DFT results

[DFT-r2SCAN] intermetallic Zr₃Ga₂ [P4/mbm], +4.5% shear strain between [100] and [001]: mean nearest-neighbour distance = 2.697 Å, distance from zirconium to the closest atom in its first coordination shell = 2.743 Å, maximum first-shell Zr–neighbour separation r_max = 3.707 Å
[DFT-PBEsol] Ti₃Ir₃GeSi₂ [P6̄2m]: mass density = 10.73 g/cm3, mean nearest-neighbour distance = 2.489 Å, unit-cell parameter a = 6.270 Å, lattice constant c = 3.858 Å, average of the 12 shortest interatomic distances from the Ir site = 2.749 Å